DFT (LDA) run on wurtzite AlN:Y with 8.33% cation substitution and Y columns running along the c axis, Al44Y4N48 periodic cell, no epitaxial constraint, relaxed lattice finished: stiffened longitudinal acoustic velocity along c = 10.20 km s⁻¹
DFT-r2SCAN run on wurtzite AlN with Mg on 4.17% of the cation sites and V on 2.08% of the cation sites, stress-free, one quasi-random Al45Mg2VN48 cell finished: stiffened longitudinal acoustic velocity along c = 10.85 km s⁻¹
r²SCAN+rVV10 run on Sr-Zr co-doped wurtzite AlN with 8.33% Sr and 8.33% Zr on the cation sites, zero pressure, one Al40Sr4Zr4N48 SQS finished: stiffened longitudinal acoustic velocity along c = 9.20 km s⁻¹
DFT (LDA) run on Zn-Ti co-doped wurtzite GaN with 25% Zn and 25% Ti on the cation sites, zero pressure, one Ga24Zn12Ti12N48 SQS (remark: not checked against measurements) finished: stiffened longitudinal acoustic velocity along c = 7.34 km s⁻¹
DFT (LDA) run on B-doped wurtzite AlN with B on 8.33% of cation sites, (0001) film, -1% biaxial strain, one Al44B4N48 SQS (remark: not checked against measurements) finished: stiffened longitudinal acoustic velocity along c = 11.30 km s⁻¹
DFT-PBEsol run on wurtzite ZnO with Ca on 25% of the cation sites, stress-free, one quasi-random Zn36Ca12O48 cell (remark: not checked against measurements) finished: stiffened longitudinal acoustic velocity along c = 5.81 km s⁻¹
DFT (LDA) run on wurtzite GaN with Nd on 16.7% of the cation sites, stress-free, one quasi-random Ga40Nd8N48 cell (remark: not checked against measurements) finished: stiffened longitudinal acoustic velocity along c = 6.79 km s⁻¹
DFT (LDA) run on w-GaN:Sc with Sc at 41.7% of cation sites, filling adjacent (0001) cation layers successively, Ga28Sc20N48 periodic cell, no epitaxial constraint, relaxed lattice (remark: not checked against measurements) finished: stiffened longitudinal acoustic velocity along c = 7.45 km s⁻¹
r²SCAN+rVV10 run on B-doped wurtzite AlN with B on 8.33% of cation sites, zero pressure, one Al44B4N48 SQS finished: stiffened longitudinal acoustic velocity along c = 11.25 km s⁻¹
DFT (LDA) run on wurtzite GaN with Sr on 12.5% of the cation sites and Sn on 12.5% of the cation sites, stress-free, one quasi-random Ga36Sr6Sn6N48 cell (remark: not checked against measurements; the gap is narrow, which makes responses unsure) finished: stiffened longitudinal acoustic velocity along c = 6.84 km s⁻¹
DFT-r2SCAN run on Ga-doped wurtzite Al0.75Sc0.25N with Ga on 16.7% of cation sites, (0001) film, +1% biaxial strain, one Al28Sc12Ga8N48 SQS (remark: not checked against measurements) finished: stiffened longitudinal acoustic velocity along c = 8.66 km s⁻¹
r²SCAN+rVV10 run on Mg-Zr co-doped wurtzite GaN with 8.33% Mg and 8.33% Zr on the cation sites, (0001) film, 0% biaxial strain, one Ga40Mg4Zr4N48 SQS (remark: not checked against measurements) finished: stiffened longitudinal acoustic velocity along c = 7.63 km s⁻¹
DFT-PBEsol run on wurtzite Al0.75Sc0.25N:C,O (2.08% C and 2.08% O on an anion-site basis), zero pressure, one Al36Sc12CN46O SQS finished: stiffened longitudinal acoustic velocity along c = 8.94 km s⁻¹
r²SCAN+rVV10 run on wurtzite ZnO with Cd on 25% of the cation sites, (0001) film at -2% biaxial strain, one quasi-random Zn36Cd12O48 cell (remark: not checked against measurements) finished: stiffened longitudinal acoustic velocity along c = 6.22 km s⁻¹
r²SCAN+rVV10 run on In-Lu co-doped wurtzite AlN with 8.33% In and 8.33% Lu on the cation sites, zero pressure, one Al40In4Lu4N48 SQS finished: stiffened longitudinal acoustic velocity along c = 8.89 km s⁻¹
r²SCAN+rVV10 run on Ca-Ti co-doped wurtzite GaN with 25% Ca and 25% Ti on the cation sites, zero pressure, one Ga24Ca12Ti12N48 SQS (remark: not checked against measurements) finished: stiffened longitudinal acoustic velocity along c = 6.81 km s⁻¹
DFT-r2SCAN run on B-Gd co-doped wurtzite AlN with 8.33% B and 8.33% Gd on the cation sites, zero pressure, one Al40B4Gd4N48 SQS finished: stiffened longitudinal acoustic velocity along c = 9.48 km s⁻¹
r²SCAN+rVV10 run on Zn-Ti co-doped wurtzite AlN with 16.7% Zn and 16.7% Ti on the cation sites, zero pressure, one Al32Zn8Ti8N48 SQS finished: stiffened longitudinal acoustic velocity along c = 9.11 km s⁻¹
DFT-r2SCAN run on wurtzite-type ZnO, (0001)-oriented film, 0% biaxial strain (remark: not checked against measurements) finished: stiffened longitudinal acoustic velocity along c = 6.48 km s⁻¹
DFT-PBEsol run on Mg-doped wurtzite ZnO with Mg on 8.33% of cation sites, zero pressure, one Zn44Mg4O48 SQS (remark: not checked against measurements) finished: stiffened longitudinal acoustic velocity along c = 6.44 km s⁻¹
DFT-HSE06 run on wurtzite Al0.75Sc0.25N with Be on 4.17% of the cation sites and O on 4.17% of the anion sites, zero pressure, one Al34Sc12Be2N46O2 SQS finished: stiffened longitudinal acoustic velocity along c = 9.32 km s⁻¹
DFT-r2SCAN run on wz-Al0.75Sc0.25N alloyed with As at an anion fraction of 4.17%, zero pressure, one Al36Sc12N46As2 SQS finished: stiffened longitudinal acoustic velocity along c = 9.34 km s⁻¹
r²SCAN+rVV10 run on wurtzite AlN with Mg on 8.33% of the cation sites and Ti on 8.33% of the cation sites, (0001) film at +2% biaxial strain, one quasi-random Al40Mg4Ti4N48 cell (remark: not checked against measurements) finished: stiffened longitudinal acoustic velocity along c = 9.73 km s⁻¹
DFT-r2SCAN run on Li-Hf co-doped wurtzite AlN with 2.08% Li and 4.17% Hf on the cation sites, zero pressure, one Al45Hf2LiN48 SQS finished: stiffened longitudinal acoustic velocity along c = 10.06 km s⁻¹